Compound & Symmetry & Case & Functional & Remark & Result \\
\hline
NdRh2Ge2 & I4/mmm & (100) surface, 6.2 Å film & MACE-MPA-0 (machine-learned potential) & - & surface formation energy 1.3 J/m2 \\
RhAsTe & P2$_{1}$3 & - & r²SCAN & - & V/N 20 Å³ per atom \\
TiSn$_{2}$S$_{6}$ & P$\bar{3}$1m & two-dimensional structure, 1 layer & v2-sregTM & - & E$_{vac}$ − E$_{CBM}$ 6.2 eV \\
WTiO$_{4}$ & Pmc2$_{1}$ & N$_{O}$ defect (next to 2 W), 1 in 16 & optB88-vdW & - & density of states N(E) averaged over approximately E$_{F}$ ± 0.4 eV 0.412 states/eV per atom \\
Zr$_{3}$Ni & Cmcm & - & EAM (force field) & doubtful: it relaxed to a cell whose proportions differ from the given one's by over 8% & V/N 19 Å³ per atom \\
NaTlO$_{2}$ & I4$_{1}$/amd & (101) slab, 8.5 Å film & GAM & - & theoretical bandgap 1.2 eV \\
V$_{3}$Ni$_{2}$ & I4/mmm & - & BLYP & - & density of states N(E) averaged over approximately E$_{F}$ ± 0.2 eV 0.945 states/eV per atom \\
BaIr2BP & I4mm & neutral P vacancy, 25-atom cell & r²SCAN & - & average outward displacement of the defect's nearest neighbors 0.001 Å; maximum host-atom displacement Δr$_{max}$ 0.088 Å \\